- cubic PuNi3 in Pm-3m, cubic: GGA-PBEsol compression modulus 162 GPa
- tetragonal Fe7InN2 in P4/mmm, tetragonal: MACE-MPA-0 (machine-learned potential) compression modulus 168 GPa
- orthorhombic SnGe2 in C2221, orthorhombic: GGA-PBEsol compression modulus 51 GPa
- cubic TiFeCoIn in F-43m, cubic, on the lattice of TiFeCoAl: MACE-MPA-0 (machine-learned potential) compression modulus 269 GPa
- cubic TiCu3 in Pm-3m, cubic: GGA-PBEsol compression modulus 144 GPa
- tetragonal CsBe4P3 in P4/mmm, tetragonal: GGA-PBEsol compression modulus 57 GPa
- tetragonal Pt4Co4Ge in I4/mmm, tetragonal: r²SCAN compression modulus 204 GPa
- ZrBi2Sb in Cmc21: GGA-PBEsol compression modulus 74 GPa